formula; space group; system; functional; remark; specific surface energy [J m-2]
CsRh2P2; I4/mmm; (001) facet, another termination; DFT-r2SCAN; -; 0.62
TlSe-type InGaTe2; -; (110) facet, another termination; r²SCAN+rVV10; -; 0.50
CsOsSn4; I4/mcm; (001) surface, another cut; DFT-PBE; -; 0.27
ReSiB2P3; P6_3mc; (10-13) facet; DFT-r2SCAN; may be polar; 2.23
Ca3IrO; Pm-3m; (110) surface; DFT-r2SCAN; -; 0.73
simple cubic polonium; -; (10-11) facet; r²SCAN+rVV10; -; 0.34
BaZrRh5As2; P4/mmm; (001) surface; DFT-PBE; -; 0.58
BaPt2Al2; I4/mmm; (112) surface; DFT-r2SCAN; -; 0.97
CaAuPb; Pnma; (101) facet; DFT-r2SCAN; -; 0.63
face-centered cubic protactinium; -; (331) facet; DFT-r2SCAN; -; 1.78
Ti2OsAu2; I4/mmm; (110) surface; r²SCAN+rVV10; -; 1.80
Ni3GaTe2; P6_3/mmc; (0001) facet, non-spin-polarized; DFT-r2SCAN; -; 0.07
LaScSe3; Pnma; (101) facet; r²SCAN+rVV10; -; 0.78
IrGa; P2_13; (100) facet; DFT-r2SCAN; -; 1.72
BaTh3Ag2Ge4; R-3m; (0001) surface; DFT-r2SCAN; -; 0.84
Ca5Sb3; P6_3/mcm; (0001) facet, another termination; DFT-PBE; -; 0.55
TaP (tantalum phosphide); I4_1md; (103) facet; r²SCAN+rVV10; -; 2.79
CsRhSn4; I4/mcm; (001) facet, another termination; DFT-PBE; -; 0.31
CsRhPbSn3; Fmm2; (010) facet, another termination; DFT-PBE; -; 0.29
Hf2S; P-3m1; (0001) surface; DFT-r2SCAN; -; 1.43
LiIr3; Imm2; (011) facet; DFT-PBE; -; 2.08
Cs2SnF4; I4mm; (112) facet; r²SCAN+rVV10; -; 0.17
Pd2TiAl; P63/mmc; (10-10) surface; DFT-r2SCAN; -; 1.81
Ca2AcMg4Ge4; Immm; (011) facet; DFT-r2SCAN; -; 0.69